clausthalite (PbSe), vanadium on the Pb site, 1 out of 16 / r²SCAN+rVV10 (remark: doubtful: it includes the strain energy of another functional's geometry) / substitution energy: 0.24 eV